In-Ga-O in the amorphous phase (In:Ga at. ratio 3:1), Ga atom (neighbours O at 1.85, 1.85 and 1.89 Å; H at 1.65 Å; nearest metal In at 3.33 Å; 1.65 Å from the defect) at an O vacancy with one H 3.7 Å away (charge -1; as H on metal; the missing O was bonded to 2 In and 1 Ga; the metals nearest to the vacant site are In at 2.0 Å, In at 2.0 Å, In at 3.4 Å, In at 3.4 Å and In at 3.5 Å) by LAK ΔSCF on r²SCAN geometries (remark: not checked against measurements; a learned potential made the glass; metals trap two of the electrons, and in HSE06 such forms are almost never as stable as charge +1; without the cell's charged background, about 0.2 eV higher per unit of positive charge) -> core-level Ga 2p binding-energy shift (relative to its element's mean in the defect-free film) -0.01 eV
Ga-Zn-O in the amorphous phase (Ga:Zn at. ratio 1:5), metal with a share of the trapped electrons at interstitial H (charge -1; with two electrons trapped on metals) by r²SCAN ΔSCF (remark: not checked against measurements; a learned potential made the glass; without the cell's charged background, about 0.2 eV higher per unit of positive charge; some sites may ionize in a larger cell; most sites include a lasting rearrangement of the glass; most sites are probably less stable than at charge +1) -> core-level Ga 2p binding-energy shift (relative to its element's mean in the defect-free film, mean over 11 sites where that is Ga) -0.52 eV, core-level Ga 2p binding-energy shift (relative to its element's mean in the defect-free film, lowest of 11 sites where that is Ga) -1.02 eV, core-level Ga 2p binding-energy shift (relative to its element's mean in the defect-free film, highest of 11 sites where that is Ga) -0.20 eV
amorphous Ga2O3, Ga atom (with a share of the trapped electrons; neighbours O at 1.87, 1.88 and 1.91 Å; nearest metal Ga at 2.50 Å; 1.5 Å from the defect) at an O vacancy (charge 0; the missing O was bonded to 3 Ga; nearest metals Ga at 1.5 Å, Ga at 1.6 Å, Ga at 2.1 Å, Ga at 3.2 Å and Ga at 3.4 Å) by LAK ΔSCF on r²SCAN geometries (remark: not checked against measurements; a learned potential made the glass) -> core-level Ga 2p binding-energy shift (relative to its element's mean in the defect-free film) -0.60 eV
amorphous InGaZnO_x (In/Ga/Zn molar ratio 1/3/6), Ga atom (with a share of the trapped electrons; neighbours O at 1.85, 1.95, 1.95 and 2.12 Å; nearest metal In at 2.74 Å; 1.94 Å from the defect) at an O vacancy with one H 2.4 Å away (charge -1; as H on metal; the missing O was bonded to 2 In, 1 Ga and 1 Zn; the metals nearest to the vacant site are In at 1.7 Å, Ga at 1.9 Å, Zn at 2.3 Å, In at 2.6 Å and Zn at 3.4 Å) by HSE06 ΔSCF on r²SCAN geometries (remark: not checked against measurements; a learned potential made the glass; it may ionize in a larger cell; metals trap two of the electrons, and in HSE06 such forms are almost never as stable as charge +1; without the cell's charged background, about 0.2 eV higher per unit of positive charge) -> core-level Ga 2p binding-energy shift (relative to its element's mean in the defect-free film) -0.84 eV
zinc-blende gallium phosphide, nitrogen–vacancy complex (N_P–Vac_P), charge +1, atom: Ga with 1 N at 1.96 Å and 2 P at 2.34 Å, 2.0 Å from the defect by HSE06 ΔSCF on r²SCAN geometries (remark: such values missed their lab check, which had only other elements; one k-point can split like atoms by about 0.3 eV) -> core-level Ga 2p binding-energy shift (relative to the perfect crystal) 1.18 eV
amorphous InGaZnO_x (In/Ga/Zn molar ratio 2/3/1), Ga atom (with a share of the trapped electrons; neighbours O at 1.96, 1.96 and 1.99 Å; nearest metal Zn at 2.32 Å; 2.84 Å from the defect) at interstitial H (charge -1; as a hydroxyl; nearest metals In at 2.6 Å, Ga at 2.8 Å, In at 2.9 Å, Ga at 3.0 Å and In at 3.1 Å) by r²SCAN ΔSCF (remark: not checked against measurements; a learned potential made the glass; metals trap two of the electrons, and in HSE06 such forms are almost never as stable as charge +1; includes a lasting rearrangement of the glass; without the cell's charged background, about 0.2 eV higher per unit of positive charge) -> core-level Ga 2p binding-energy shift (relative to its element's mean in the defect-free film) -0.54 eV
amorphous Ga-Zn oxide (Ga:Zn = 5:1), Ga atom (with a share of the trapped electrons; neighbours O at 1.84, 1.87 and 1.98 Å; nearest metal Ga at 2.43 Å; 1.54 Å from the defect) at an O vacancy holding one H (charge -1; as H on metal; the missing O was bonded to 3 Ga; nearest metals Ga at 1.5 Å, Ga at 1.5 Å, Ga at 1.8 Å, Ga at 3.3 Å and Ga at 3.5 Å) by HSE06 ΔSCF on r²SCAN geometries (remark: not checked against measurements; a learned potential made the glass; metals trap two of the electrons; without the cell's charged background, about 0.2 eV higher per unit of positive charge) -> core-level Ga 2p binding-energy shift (relative to its element's mean in the defect-free film) -0.43 eV
amorphous InGaZnO_x (In/Ga/Zn molar ratio 1/3/2), nearest metal to an H on metal at an O vacancy holding two H (charge +2) by r²SCAN ΔSCF (remark: not checked against measurements; a learned potential made the glass; without the cell's charged background, about 0.2 eV higher per unit of positive charge; some sites include a lasting rearrangement of the glass) -> core-level Ga 2p binding-energy shift (relative to its element's mean in the defect-free film, mean over 7 sites where that is Ga) 0.44 eV, core-level Ga 2p binding-energy shift (relative to its element's mean in the defect-free film, lowest of 7 sites where that is Ga) -0.19 eV, core-level Ga 2p binding-energy shift (relative to its element's mean in the defect-free film, highest of 7 sites where that is Ga) 0.83 eV
amorphous InGaZnO_x (In/Ga/Zn molar ratio 2/1/3), Ga atom (with a share of the trapped electrons; neighbours O at 1.91, 1.92 and 1.99 Å; nearest metal Zn at 2.59 Å; 1.39 Å from the defect) at an O vacancy (charge 0; the missing O was bonded to 1 Ga and 2 Zn; nearest metals Ga at 1.4 Å, Zn at 1.5 Å, Zn at 2.1 Å, Zn at 3.1 Å and In at 3.5 Å) by r²SCAN ΔSCF (remark: not checked against measurements; a learned potential made the glass) -> core-level Ga 2p binding-energy shift (relative to its element's mean in the defect-free film) -0.37 eV
SiO2 on GaN(1-100), Ga atom (bonded to 3 N at 1.93 to 1.96 Å; 1.9 Å from the defect's centre; 4.4 Å into the GaN from the interface) (the higher in binding energy of 2 such) at an N vacancy (charge +1; 3.4 Å into the GaN from the interface) in a stack by HSE06 ΔSCF (remark: atoms' shifts narrowly missed their lab check; one small model of the interface) -> core-level Ga 2p binding-energy shift (relative to the same atom without the defect) 0.51 eV
amorphous InGaZnO_x (In/Ga/Zn molar ratio 1/1/2), metal atom (of those within 4 Å) whose 1s level changes most at interstitial H (charge +1) by HSE06 ΔSCF on r²SCAN geometries (remark: not checked against measurements; a learned potential made the glass; without the cell's charged background, about 0.2 eV higher per unit of positive charge; some sites include a lasting rearrangement of the glass) -> core-level Ga 2p binding-energy shift (relative to its element's mean in the defect-free film, mean over 11 sites where that is Ga) 0.26 eV, core-level Ga 2p binding-energy shift (relative to its element's mean in the defect-free film, lowest of 11 sites where that is Ga) -0.23 eV, core-level Ga 2p binding-energy shift (relative to its element's mean in the defect-free film, highest of 11 sites where that is Ga) 0.55 eV, core-level In 3d binding-energy shift (relative to its element's mean in the defect-free film, mean over 6 sites where that is In) 0.15 eV, core-level In 3d binding-energy shift (relative to its element's mean in the defect-free film, lowest of 6 sites where that is In) -0.28 eV, core-level In 3d binding-energy shift (relative to its element's mean in the defect-free film, highest of 6 sites where that is In) 0.43 eV
In-Ga-O in the amorphous phase (In:Ga at. ratio 1:2), nearest metal to an H on metal at an O vacancy holding one H (charge +1) by HSE06 ΔSCF on r²SCAN geometries (remark: not checked against measurements; a learned potential made the glass; without the cell's charged background, about 0.2 eV higher per unit of positive charge; some sites aren't minima in HSE06; some sites include a lasting rearrangement of the glass) -> core-level Ga 2p binding-energy shift (relative to its element's mean in the defect-free film, mean over 21 sites where that is Ga) 0.13 eV, core-level Ga 2p binding-energy shift (relative to its element's mean in the defect-free film, lowest of 21 sites where that is Ga) -0.49 eV, core-level Ga 2p binding-energy shift (relative to its element's mean in the defect-free film, highest of 21 sites where that is Ga) 0.50 eV, core-level Ga 2p binding-energy shift (relative to its element's mean in the defect-free film, mean over the 13 sites where it's bonded to 3 O and 1 H) 0.11 eV, core-level Ga 2p binding-energy shift (relative to its element's mean in the defect-free film, mean over the 8 sites where it's bonded to 4 O and 1 H) 0.15 eV
amorphous Ga-Zn oxide (Ga:Zn = 1:1), Ga atom (with a share of the trapped electrons; neighbours O at 1.87, 1.88 and 2.03 Å; H at 1.99 Å; nearest metal Zn at 2.40 Å; 1.72 Å from the defect) at an O vacancy holding one H (charge -1; as H on metal; the missing O was bonded to 2 Ga and 1 Zn; nearest metals Ga at 1.7 Å, Ga at 2.0 Å, Zn at 2.2 Å, Ga at 3.6 Å and Ga at 3.6 Å) by r²SCAN ΔSCF (remark: not checked against measurements; a learned potential made the glass; metals trap two of the electrons; without the cell's charged background, about 0.2 eV higher per unit of positive charge) -> core-level Ga 2p binding-energy shift (relative to its element's mean in the defect-free film) -0.54 eV
amorphous In-Ga-Zn oxide (In:Ga:Zn = 1:4:1), Ga atom (neighbours O at 1.81, 1.84 and 1.91 Å; H at 1.56 Å; nearest metal In at 3.19 Å; 1.56 Å from the defect) at an O vacancy holding two H (charge 0; as two H on metals; the missing O was bonded to 3 Ga; nearest metals Ga at 2.1 Å, Ga at 2.3 Å, Ga at 2.9 Å, Zn at 3.0 Å and Ga at 3.2 Å) by r²SCAN ΔSCF (remark: not checked against measurements; a learned potential made the glass; includes a lasting rearrangement of the glass) -> core-level Ga 2p binding-energy shift (relative to its element's mean in the defect-free film) 0.00 eV
Al2O3 on InGaZnO4 (both amorphous), Ga atom (bonded to 4 O at 1.82 to 1.92 Å; 2.3 Å from the defect's centre; 1.2 Å into the amorphous InGaZnO4 from the interface) at an O vacancy with added H and F (charge +2; 0.6 Å into the amorphous InGaZnO4 from the interface) in a stack by r²SCAN ΔSCF on HSE06 geometries (remark: atoms' shifts narrowly missed their lab check; one small model of the interface; includes a wider rearrangement of the stack; an unsure alignment) -> core-level Ga 2p binding-energy shift (relative to the same atom without the defect) 0.54 eV
Al0.25Ga0.75N/GaN(0001) with the Al0.25Ga0.75N coherently strained to the substrate, Ga atom (bonded to 3 N at 1.94 Å; 2.0 Å from the defect's centre; 4.2 Å into the Al0.25Ga0.75N from the interface at the Ga face (0001) of GaN) at an N vacancy (charge +1; 3.5 Å into the Al0.25Ga0.75N from the interface at the Ga face (0001) of GaN) in a stack by PBEsol ΔSCF on HSE06 geometries (remark: atoms' shifts narrowly missed their lab check; one small model of the interface; the alloy is an ordered stand-in) -> core-level Ga 2p binding-energy shift (relative to the same atom without the defect) 0.46 eV, initial-state part of the Ga 2p shift (relative to the same atom without the defect) 0.87 eV, final-state (screening) part of the Ga 2p shift (relative to the same atom without the defect) -0.41 eV
amorphous InGaZnO_x (In/Ga/Zn molar ratio 4/1/1), Ga atom (neighbours O at 1.91, 1.94, 1.97, 1.97 and 1.99 Å; nearest metal Zn at 3.00 Å), defect-free, quenched sample 5 by LAK ΔSCF on r²SCAN geometries (remark: not checked against measurements; a learned potential made the glass) -> core-level Ga 2p binding-energy shift (relative to its element's mean in the defect-free film) 0.20 eV
Si3N4 on the polar faces of Al0.25Ga0.75N, Ga atom (bonded to 3 N at 1.85 to 1.99 Å; 1.9 Å from the defect's centre; 1.4 Å into the Al0.25Ga0.75N from the interface at the N face (000-1) of Al0.25Ga0.75N) at an N vacancy (charge +1; 0.8 Å into the Al0.25Ga0.75N from the interface at the N face (000-1) of Al0.25Ga0.75N) in a stack by PBEsol ΔSCF on HSE06 geometries (remark: atoms' shifts narrowly missed their lab check; one small model of the interface) -> core-level Ga 2p binding-energy shift (relative to the mean line inside the Al0.25Ga0.75N without the defect) 0.46 eV, initial-state part of the Ga 2p shift (relative to the mean line inside the Al0.25Ga0.75N without the defect) 0.80 eV, final-state (screening) part of the Ga 2p shift (relative to the mean line inside the Al0.25Ga0.75N without the defect) -0.34 eV
Ga-Zn-O in the amorphous phase (Ga:Zn at. ratio 1:2), Ga atom (neighbours O at 1.81, 1.89 and 1.90 Å; H at 1.62 Å; nearest metal Ga at 2.98 Å; 1.62 Å from the defect) at an O vacancy holding one H (charge +1; as H on metal; the missing O was bonded to 1 Ga and 3 Zn; nearest metals Ga at 1.8 Å, Zn at 2.3 Å, Zn at 2.4 Å, Zn at 2.5 Å and Zn at 3.6 Å) by r²SCAN ΔSCF (remark: not checked against measurements; a learned potential made the glass; without the cell's charged background, about 0.2 eV higher per unit of positive charge) -> core-level Ga 2p binding-energy shift (relative to its element's mean in the defect-free film) 0.35 eV
alpha-gallium nitride, beryllium–vacancy complex (Be_Ga–Vac_N), charge +2, atom: Ga with 3 N at 1.86 to 1.87 Å, 2.3 Å from the defect by HSE06 ΔSCF on r²SCAN geometries (remark: such values missed their lab check, which had only other elements) -> core-level Ga 2p binding-energy shift (relative to the perfect crystal) 1.73 eV
HfO2 on InGaZnO4 (both amorphous), Ga atom (bonded to 4 O at 1.80 to 1.90 Å; 2.4 Å from the defect's centre; 6.8 Å into the amorphous InGaZnO4 from the interface) at an O vacancy with added 2 H (charge +4; 5.5 Å into the amorphous InGaZnO4 from the interface) in a stack by HSE06 ΔSCF (remark: atoms' shifts narrowly missed their lab check; one small model of the interface; includes a wider rearrangement of the stack; atoms move off their sites; the passivant doesn't stay bonded at the defect) -> core-level Ga 2p binding-energy shift (relative to the same atom without the defect) 0.98 eV
zinc-blende gallium arsenide, beryllium-for-gallium substitution (Be_Ga), charge -1, atom: Ga with 4 As at 2.45 to 2.47 Å, 3.9 Å from the defect by PBEsol ΔSCF on r²SCAN geometries (remark: such values missed their lab check, which had only other elements; one k-point can split like atoms by about 0.3 eV) -> core-level Ga 2p binding-energy shift (relative to the perfect crystal) -0.25 eV
amorphous InGaZnO4 quenched at 3 K/ps, Ga atom (with a share of the trapped electrons; neighbours O at 1.85, 1.93 and 2.03 Å; nearest metal Ga at 2.54 Å; 1.59 Å from the defect) at an O vacancy with one H 2.2 Å away (charge -1; as H on metal; the missing O was bonded to 2 Ga and 1 Zn; the metals nearest to the vacant site are Ga at 1.6 Å, Ga at 1.6 Å, Zn at 2.1 Å, Ga at 3.2 Å and Zn at 3.4 Å) by LAK ΔSCF on r²SCAN geometries (remark: not checked against measurements; a learned potential made the glass; metals trap two of the electrons, and in HSE06 such forms are almost never as stable as charge +1; without the cell's charged background, about 0.2 eV higher per unit of positive charge) -> core-level Ga 2p binding-energy shift (relative to its element's mean in the defect-free film) -0.20 eV
amorphous In-Ga-Zn oxide (In:Ga:Zn = 10:1:1), Ga atom (neighbours O at 1.80, 1.83 and 1.87 Å; H at 1.64 Å; nearest metal Zn at 3.12 Å; 1.64 Å from the defect) at an O vacancy holding one H (charge +1; as H on metal; the missing O was bonded to 3 In and 1 Ga; nearest metals Ga at 1.9 Å, In at 2.3 Å, In at 2.5 Å, In at 2.8 Å and In at 3.5 Å) by HSE06 ΔSCF on r²SCAN geometries (remark: not checked against measurements; a learned potential made the glass; without the cell's charged background, about 0.2 eV higher per unit of positive charge) -> core-level Ga 2p binding-energy shift (relative to its element's mean in the defect-free film) 0.32 eV